Simulation summary

Crystal & Symmetry & Case & experiment & Functional & Ionization energy [eV] \\
\hline
Cd$_{3}$Zn$_{2}$S$_{2}$Te$_{3}$ & Imm2 & (100) slab, film 6.4 angstroms in thickness & - & r2SCAN+rVV10 & 5.24 \\
InP & P42/mnm & (001) surface, 18.7 Å film & InP (F-43m): ionisation energy = 5.85 eV & DFT (r2SCAN) & 5.35 \\
Tl$_{2}$Pb$_{2}$Se$_{3}$ & C2/m & (110) slab, film 12.4 angstroms in thickness & - & r2SCAN+SOC & 4.71 \\
Ag$_{4}$SiO$_{4}$ & P4$_{2}$/n & (001) slab, film 4.6 angstroms in thickness & - & DFT (r2SCAN) & 6.13 \\
SrY2F8 & C2 & (001) surface, 15.4 Å film & - & DFT (PBEsol) & 8.01 \\
TiGeN$_{2}$O & Cc & (010) slab, film 12.0 angstroms in thickness & - & hybrid DFT (HSE06) & 6.02 \\
SrCaTi$_{2}$O$_{6}$ & I$\bar{4}$2m & (100) slab, film 10.8 angstroms in thickness & - & DFT (r2SCAN) & 6.52 \\
Ca2H3Br & P-3m1 & (11-20) surface, 11.6 Å film & - & HISS & 4.13 \\